Computed values

La$_{3}$YSn$_{12}$ (P4/mmm, tetragonal) by DFT-r2SCAN → real part of the dielectric constant at a wavelength of 633 nm -16, imaginary part of the dielectric function at 633 nm 24
NiCu$_{5}$Al$_{2}$ (Pbam, orthorhombic) by DFT-r2SCAN → real part of the dielectric constant at a wavelength of 633 nm -9.6, imaginary part of the dielectric function at 633 nm 10
MgHfCo$_{2}$ (P4/mmm, tetragonal) by DFT-r2SCAN → real part of the dielectric constant at a wavelength of 633 nm 2.4, imaginary part of the dielectric function at 633 nm 25
Zr3Ta2Ga3 (P63/mcm) by DFT-r2SCAN → real part of the dielectric constant at a wavelength of 633 nm 4.4, imaginary part of the dielectric function at 633 nm 27
Zr$_{2}$FeRh (P4/mmm, tetragonal) by DFT-r2SCAN → real part of the dielectric constant at a wavelength of 633 nm 0.81, imaginary part of the dielectric function at 633 nm 18
Sc$_{3}$Ir$_{7}$B$_{2}$ (Cmmm, orthorhombic) by DFT-r2SCAN → real part of the dielectric constant at a wavelength of 633 nm 8.7, imaginary part of the dielectric function at 633 nm 22
Ta$_{3}$Nb$_{3}$B$_{4}$ (Amm2, orthorhombic) by DFT-r2SCAN → real part of the dielectric constant at a wavelength of 633 nm 2.8, imaginary part of the dielectric function at 633 nm 24
Sr2Zn3Ga4Ge (P-4m2) by DFT-r2SCAN → real part of the dielectric constant at a wavelength of 633 nm -3.2, imaginary part of the dielectric function at 633 nm 21